{"formula": "amorphous InGaZnO4 (cooled at 3 K/ps)", "case": "O atom (bonded to 4 In and 1 Zn; 2.74 Å from the defect) at an O vacancy holding one H (charge -1; as H on metal; the missing O was bonded to 2 In and 1 Ga; nearest metals Ga at 1.5 Å, In at 1.8 Å, In at 2.3 Å, Zn at 3.1 Å and Zn at 3.2 Å)", "xc": "r2SCAN", "remark": "such values missed their lab check; a learned potential made the glass; it may ionize in a larger cell; metals trap two of the electrons, and in HSE06 such forms are almost never as stable as charge +1", "¹⁷O C_Q [MHz]": 2.72, "η (EFG)": 0.23}
{"formula": "amorphous mixed oxide of indium, gallium and zinc in the atomic proportions 2:1:2", "case": "O atom (bonded to 1 In and 3 Ga at 1.86 to 2.24 Å), quenched, defect-free, sample ID 2", "xc": "r2SCAN with semicore states", "remark": "such values missed their lab check; a learned potential made the glass", "¹⁷O C_Q [MHz]": -2.01}
{"formula": "amorphous mixed oxide of indium, gallium and zinc in the atomic proportions 4:2:3", "case": "O atom (bonded to 2 In and 1 Ga; 2.82 Å from the defect) at an O vacancy (charge 0; the missing O was bonded to 3 In; nearest metals In at 1.6 Å, In at 2.0 Å, In at 2.2 Å, Ga at 3.0 Å and Zn at 3.2 Å)", "xc": "r2SCAN", "remark": "such values missed their lab check; a learned potential made the glass", "¹⁷O C_Q [MHz]": 5.79, "η (EFG)": 0.26}
{"formula": "amorphous In-Ga-Zn oxide (In:Ga:Zn = 2:1:1)", "case": "O atom (bonded to 3 In and 1 Ga; 2.90 Å from the defect) at interstitial H (charge +1; as a hydroxyl; nearest metals Zn at 2.3 Å, In at 2.6 Å, In at 2.7 Å, In at 2.9 Å and In at 2.9 Å)", "xc": "HSE06 on r2SCAN geometries", "remark": "such values missed their lab check; a learned potential made the glass", "¹⁷O C_Q [MHz]": -2.12}
{"formula": "amorphous mixed oxide of indium, gallium and zinc in the atomic proportions 3:1:2", "case": "O atom (bonded to 2 In and 1 Zn; 2.67 Å from the defect) at an O vacancy holding one H (charge -1; as H on metal; the missing O was bonded to 4 In; nearest metals In at 1.9 Å, In at 2.0 Å, In at 2.3 Å, In at 2.3 Å and Ga at 3.5 Å)", "xc": "r2SCAN", "remark": "such values missed their lab check; a learned potential made the glass; metals trap two of the electrons, and in HSE06 such forms are almost never as stable as charge +1", "¹⁷O C_Q [MHz]": 5.58, "η (EFG)": 0.32}
{"formula": "amorphous mixed oxide of indium, gallium and zinc in the atomic proportions 3:1:1", "case": "O atom (bonded to 4 In at 2.14 to 2.30 Å), quenched, defect-free, sample ID 2", "xc": "HSE06 on r2SCAN geometries", "remark": "such values missed their lab check; a learned potential made the glass", "¹⁷O C_Q [MHz]": -1.52}
{"formula": "amorphous mixed oxide of indium, gallium and zinc in the atomic proportions 1:1:4", "case": "O atom (bonded to 1 Ga and 2 Zn; 3.94 Å from the defect) at interstitial H (charge +1; as a hydroxyl; nearest metals Zn at 2.3 Å, Ga at 2.4 Å, Ga at 2.7 Å, Zn at 2.8 Å and Zn at 3.2 Å)", "xc": "r2SCAN", "remark": "such values missed their lab check; a learned potential made the glass; includes a lasting rearrangement of the glass", "¹⁷O C_Q [MHz]": 3.87, "η (EFG)": 0.15}
{"formula": "amorphous mixed oxide of indium, gallium and zinc in the atomic proportions 1:2:1", "case": "O atom (bonded to 1 In, 1 Ga and 2 Zn; 2.78 Å from the defect) at an O vacancy holding one H (charge -1; as H on metal; the missing O was bonded to 3 Ga; nearest metals Ga at 1.4 Å, Zn at 2.0 Å, Ga at 2.3 Å, Zn at 3.0 Å and Ga at 3.2 Å)", "xc": "HSE06 on r2SCAN geometries", "remark": "such values missed their lab check; a learned potential made the glass; metals trap two of the electrons, and in HSE06 such forms are almost never as stable as charge +1", "¹⁷O C_Q [MHz]": -3.29}
{"formula": "amorphous mixed oxide of indium, gallium and zinc in the atomic proportions 5:1:3", "case": "O atom (bonded to 2 In and 2 Zn; 2.61 Å from the defect) at interstitial H (charge -1; as H on metal; nearest metals In at 1.8 Å, Zn at 1.9 Å, In at 2.7 Å, Zn at 2.8 Å and Zn at 3.6 Å)", "xc": "HSE06 on r2SCAN geometries", "remark": "such values missed their lab check; a learned potential made the glass; usually not the lowest form at this charge", "¹⁷O C_Q [MHz]": 2.72}
{"formula": "amorphous Ga2O3", "case": "O atom (bonded to 3 Ga; to 4 Ga without the defect; 1.72 Å from the defect) at an O vacancy (charge +2; the missing O was bonded to 3 Ga; nearest metals Ga at 2.1 Å, Ga at 2.1 Å, Ga at 2.3 Å, Ga at 2.7 Å and Ga at 3.1 Å)", "xc": "r2SCAN", "remark": "such values missed their lab check; a learned potential made the glass", "¹⁷O C_Q [MHz]": 5.45, "η (EFG)": 0.24}
{"formula": "amorphous In-Ga-Zn oxide (In:Ga:Zn = 1:3:2)", "case": "O atom (bonded to 2 Ga and 1 Zn; to 2 Ga and 2 Zn without the defect; 3.30 Å from the defect) at an O vacancy holding one H (charge -1; as H on metal; the missing O was bonded to 3 Ga and 1 Zn; nearest metals Ga at 2.0 Å, Ga at 2.2 Å, Ga at 2.4 Å, Zn at 2.4 Å and Ga at 3.0 Å)", "xc": "HSE06 on r2SCAN geometries", "remark": "such values missed their lab check; a learned potential made the glass; it may ionize in a larger cell; metals trap two of the electrons, and in HSE06 such forms are almost never as stable as charge +1; includes a lasting rearrangement of the glass", "¹⁷O C_Q [MHz]": -3.95}
{"formula": "a-InZnO (In:Zn = 1:1)", "case": "O atom (bonded to 2 In and 2 Zn; 3.27 Å from the defect) (the lower in coupling of 2 such) at an O vacancy holding one H (charge +1; as H on metal; the missing O was bonded to 3 In and 1 Zn; nearest metals In at 2.0 Å, In at 2.3 Å, In at 2.5 Å, Zn at 2.6 Å and Zn at 2.6 Å)", "xc": "LAK on r2SCAN geometries", "remark": "such values missed their lab check; a learned potential made the glass; the sign means little, as η is near 1", "¹⁷O C_Q [MHz]": 1.67}
{"formula": "amorphous mixed oxide of indium, gallium and zinc in the atomic proportions 2:3:1", "case": "O atom (bonded to 3 Ga; 2.95 Å from the defect) at interstitial H (charge -1; as H on metal; nearest metals In at 1.8 Å, In at 2.1 Å, Ga at 2.9 Å, In at 3.0 Å and Ga at 3.4 Å)", "xc": "r2SCAN", "remark": "such values missed their lab check; a learned potential made the glass; usually not the lowest form at this charge", "¹⁷O C_Q [MHz]": 5.54, "η (EFG)": 0.11}
{"formula": "amorphous mixed oxide of indium, gallium and zinc in the atomic proportions 1:3:6", "case": "O atom (bonded to 1 In and 3 Zn at 1.97 to 2.10 Å), quenched, defect-free, sample ID 1", "xc": "r2SCAN with semicore states", "remark": "such values missed their lab check; a learned potential made the glass; the sign means little, as η is near 1", "¹⁷O C_Q [MHz]": -2.30}
{"formula": "a-InZnO (In:Zn = 1:5)", "case": "O atom (bonded to 4 Zn at 1.94 to 2.24 Å), quenched, defect-free, sample ID 2", "xc": "r2SCAN with semicore states", "remark": "such values missed their lab check; a learned potential made the glass", "¹⁷O C_Q [MHz]": 2.96}
{"formula": "amorphous mixed oxide of indium, gallium and zinc in the atomic proportions 10:1:1", "case": "O atom (bonded to 4 In; 3.11 Å from the defect) at an O vacancy (charge 0; the missing O was bonded to 4 In; nearest metals In at 1.7 Å, In at 2.3 Å, In at 2.6 Å, In at 2.7 Å and Ga at 3.4 Å)", "xc": "HSE06 on r2SCAN geometries", "remark": "such values missed their lab check; a learned potential made the glass; it may ionize in a larger cell", "¹⁷O C_Q [MHz]": 3.62}
{"formula": "amorphous mixed oxide of indium, gallium and zinc in the atomic proportions 1:1:2", "case": "O atom (bonded to 1 In and 2 Ga at 1.87 to 2.09 Å), quenched, defect-free, sample ID 3", "xc": "r2SCAN with semicore states", "remark": "such values missed their lab check; a learned potential made the glass", "¹⁷O C_Q [MHz]": 3.75}
{"formula": "a-InGaO (In:Ga = 3:1)", "case": "O atom (bonded to 2 In and 1 Ga at 1.84 to 2.17 Å), quenched, defect-free, sample ID 1", "xc": "LAK on r2SCAN geometries", "remark": "such values missed their lab check; a learned potential made the glass", "¹⁷O C_Q [MHz]": 4.58}
{"formula": "amorphous In-Ga oxide (In:Ga = 1:2)", "case": "O atom (bonded to 3 Ga; 3.58 Å from the defect) at an O vacancy (charge 0; the missing O was bonded to 4 Ga; nearest metals Ga at 1.8 Å, Ga at 2.1 Å, Ga at 2.3 Å, Ga at 2.3 Å and Ga at 3.2 Å)", "xc": "r2SCAN", "remark": "such values missed their lab check; a learned potential made the glass", "¹⁷O C_Q [MHz]": 6.08, "η (EFG)": 0.31}
{"formula": "am-In₂O₃", "case": "O atom (bonded to 4 In; 2.90 Å from the defect) at an O vacancy (charge +2; the missing O was bonded to 4 In; nearest metals In at 1.9 Å, In at 2.3 Å, In at 2.6 Å, In at 2.8 Å and In at 3.0 Å)", "xc": "LAK on r2SCAN geometries", "remark": "such values missed their lab check; a learned potential made the glass", "¹⁷O C_Q [MHz]": -0.97}
{"formula": "amorphous In-Ga oxide (In:Ga = 1:1)", "case": "O atom (bonded to 1 In and 3 Ga at 1.90 to 2.26 Å), defect-free, quenched sample 1", "xc": "LAK on r2SCAN geometries", "remark": "such values missed their lab check; a learned potential made the glass", "¹⁷O C_Q [MHz]": -3.43}
{"formula": "amorphous mixed oxide of indium, gallium and zinc in the atomic proportions 5:1:6", "case": "O atom (bonded to 1 In, 1 Ga and 2 Zn; 2.79 Å from the defect) at an O vacancy holding one H (charge -1; as H on metal; the missing O was bonded to 1 In and 3 Zn; nearest metals Zn at 1.6 Å, Zn at 1.8 Å, In at 2.0 Å, Zn at 2.2 Å and Zn at 3.1 Å)", "xc": "HSE06 on r2SCAN geometries", "remark": "such values missed their lab check; a learned potential made the glass; it may ionize in a larger cell; metals trap two of the electrons, and in HSE06 such forms are almost never as stable as charge +1", "¹⁷O C_Q [MHz]": 2.35}
{"formula": "amorphous mixed oxide of indium, gallium and zinc in the atomic proportions 1:4:1", "case": "O atom (bonded to 2 Ga and 1 Zn; 3.32 Å from the defect) at interstitial H (charge +1; as a hydroxyl; nearest metals Ga at 2.5 Å, Zn at 2.5 Å, In at 3.0 Å, Ga at 3.4 Å and In at 3.4 Å)", "xc": "HSE06 on r2SCAN geometries", "remark": "such values missed their lab check; a learned potential made the glass", "¹⁷O C_Q [MHz]": 6.67}
{"formula": "amorphous mixed oxide of indium, gallium and zinc in the atomic proportions 2:2:1", "case": "O atom (bonded to 2 Ga and 1 Zn at 1.84 to 1.95 Å), quenched, defect-free, sample ID 8", "xc": "HSE06 on r2SCAN geometries", "remark": "such values missed their lab check; a learned potential made the glass", "¹⁷O C_Q [MHz]": 5.37}